At the r2SCAN+rVV10 level, Ca<sub>3</sub>Ac<sub>2</sub>UAs<sub>6</sub> (space group C2/m, monoclinic) shows a U–As nearest-neighbor distance of 2.78 Å, a Ca–As nearest-neighbor distance of 2.97 Å and an Ac–As nearest-neighbor distance of 3.11 Å.
According to r2SCAN, Cr<sub>2</sub>OSe (space group P2<sub>1</sub>/m, monoclinic) has a m<sub>h</sub>* (15° from a*) of 1.3 m₀, a m*<sub>h</sub>,b of 1.6 m₀ and a m<sub>h</sub> at 15° to [001] of 2.2 m₀.